Simulation summary

Within DFT-HSE06, near-interfacial nitrogen vacancy in the SiO2/GaN(1-100) system (0.5 Å deep in GaN from interface 1, site coordinated by 3 Ga and 1 Si) (remark: one site in one model; one charge is only metastable; this method missed its lab check) is found to have a thermodynamic transition level ε(-2/-3) relative to the valence band maximum of amorphous SiO2 of 5.55 eV and a (-2/-3) charge transition level below the CBM of amorphous SiO2 of 1.92 eV.
Within DFT-HSE06, interstitial O near the interface of orthorhombic Hf0.5Zr0.5O2(100) on amorphous SiO2 (1.2 Å into the amorphous SiO2 from interface 1, bonded to 1 O + 1 Si at charge +2, bonded to 1 Hf + 1 Si at charge -2) (remark: one site in one model; includes a wider rearrangement of the stack; the defect moves or rebonds away from this site; its depth differs with its charge; this method missed its lab check) is found to have a thermodynamic transition level ε(+1/0) relative to the valence band maximum of amorphous SiO2 of 2.32 eV and a (+1/0) charge transition level below the CBM of amorphous SiO2 of 5.15 eV.
Within DFT-HSE06, P on Si's site near the interface of SiO2 on Si(001) (model 3) (at a depth of 1.5 Å in amorphous SiO2 from interface 2, 4-fold coordinated by O) (remark: one site in one model; one charge is only metastable; includes a wider rearrangement of the stack; not converged with the cell's size; this method missed its lab check) is found to have a thermodynamic transition level ε(0/-1) relative to the valence band maximum of amorphous SiO2 of 5.48 eV and a (0/-1) charge transition level below the CBM of amorphous SiO2 of 1.99 eV.
C_3≡C• near the diamond(111) interface with SiO2 (0.9 Å into the diamond from interface 1) was studied in DFT-HSE06 (remark: one site in one model; this method failed its lab check on Si and SiC), where its thermodynamic transition level ε(0/-1) relative to the valence band maximum of amorphous SiO2 equals 6.86 eV and its (0/-1) charge transition level below the CBM of amorphous SiO2 equals 0.61 eV.